First-principles data

| compound | space group | functional | remark | top optical phonon [cm-1] |
|---|---|---|---|---|
| Mn2NiPt6 | Fmmm, orthorhombic | PBEsol | not the ground state; without LO-TO splitting | 270 |
| ordered Ga0.2Al0.8As0.2Sb0.8 | Imm2, orthorhombic | PBEsol | without LO-TO splitting | 339 |
| GaIrV | P-62m, hexagonal | PET-OMat-S (machine-learned potential) | without LO-TO splitting | 285 |
| PtSiS | Pca21 | PBEsol | without LO-TO splitting | 443 |